Within MACE-MPA-0 (machine-learned potential), rhombohedral La₂ZnPtO₆ (No. 148) is found to have a total energy with respect to the P21/c structure of 20.55 meV per atom. Within r2SCAN+rVV10, monoclinic FeV₂TeS₅ (No. 8) is found to have a computed energy band gap of 0.00 eV.